monoclinic GaAl3N4 (space group Pm, No. 6), ordered Pm structure with 42% unlike-atom pairs by PET-OMat-S (machine-learned potential) → energy relative to the Pm ordering with 38% unlike pairs 0.037 meV per atom
monoclinic Ga3AlN4 (space group Pm, No. 6), ordered Pm structure with 42% unlike-atom pairs by DFT-PBEsol → energy relative to the Pm ordering with 38% unlike pairs 0.133 meV per atom